First-principles data

Formula  Case  Method  Remark  Core-electron binding energy shift ΔCEBE of O 1s from the O mean in the defect-free film [eV]
amorphous InGaZnO4 with a low mass density of 5.53 g cm⁻³  O atom (neighbours Ga at 1.82 Å (which has 4 O), Zn at 1.96 Å (4 O), In at 2.05 Å (5 O)), quenched, defect-free, sample ID 2  HSE06 ΔSCF on r2SCAN geometries  not checked against measurements; a learned potential made the glass  0.22